DFT results

Q: What does DFT-PBE give for Ta3N5 (tantalum(V) nitride) (Cmcm, #63)?
A: The maximum phonon frequency at Γ with the non-analytical term correction is 917 cm-1.